Simulation summary

We ran HSE06 on TaYGe (P4/nmm, no. 129) and found that its heat of formation is -0.71 eV/atom.
When CuLuBaS2Se (Cmcm, no. 63) is calculated with PET-OMat-S (machine-learned potential), the heat of formation is -1.63 eV/atom.
We ran GAM on ScHf3Sb2 (P-4m2, no. 115) and found that its heat of formation is -0.24 eV/atom.
When ZrS2O6 (P-3m1, no. 164) is calculated with LDA, the heat of formation is -2.24 eV/atom.